## CsRbPb2Sb2 in #156, 121Sb Mössbauer spectrum
r²SCAN+rVV10 results
mean isomer shift δ with respect to InSb: -0.46 mm/s

## Tl3HSe2O8 in #12
r²SCAN shifted to the HSE06 gap results
E_onset (direct absorption, α = 1/μm): 5.00 eV
theoretical excess of the optical onset over the energy gap: 0.02 eV
E_onset (direct absorption, α = 10/μm): 5.22 eV
direct contribution to the absorption coefficient at 589 nm: 0.00 per μm
ideal solar cell efficiency for a 0.5 μm thick absorber with direct absorption only: 0.0 %

## La5As4Te in #71
r²SCAN+rVV10 results
mean Bader atomic volume of lanthanum: 23.3 Å^3
mean Bader atomic volume of arsenic: 36.3 Å^3
mean Bader atomic volume of tellurium: 40.6 Å^3

## KSr2GaO4 in #63
r2SCAN meta-GGA results
formation enthalpy: -2.45 eV atom⁻¹

## YCuAu4Zn2 in #166
r2SCAN meta-GGA results
real part of the dielectric function at 633 nm: -18
imaginary part of the relative permittivity at 633 nm: 14

## HfCuIn in P63mc
r2SCAN meta-GGA results
Hf 5d orbital occupancy per atom: 3.1
occupied Hf 5d band centre relative to E_F: -2.12 eV
Cu 3d orbital occupancy per atom: 9.6
occupied Cu 3d band centre relative to E_F: -3.46 eV
In 5s orbital occupancy per atom: 1.2
occupied In 5s band centre relative to E_F: -6.31 eV

## BaCoPuO6 in #163
r²SCAN+U results
electron effective mass: 9.90 m_0

## Tl2CdGeS4 in #121
r²SCAN+rVV10 shifted to the HSE06 gap results
long-wavelength refractive index: 2.68
high-frequency dielectric constant ε_∞: 7.21
index of refraction at 589 nm: 2.95
Δn(λ → ∞): 0.140
birefringence Δn at 589 nm: 0.142
E_onset (direct absorption, α = 1/μm): 2.60 eV

## La13Mg3 in #38
r2SCAN meta-GGA results
mean net atomic charge of La from Bader analysis: 0.15 e
mean net atomic charge of Mg from Bader analysis: -0.65 e

## La8CoRh3 in #166
r2SCAN meta-GGA results
volume: 31.6 Å^3/atom

## Mg3Rh4Ga in R-3m
r2SCAN meta-GGA results
electronic density of states at the Fermi level N(E_F): 0.39 per eV per atom

## VF4 (vanadium(IV) fluoride) in #15
r²SCAN+U+rVV10 results
theoretical band-gap energy: 1.28 eV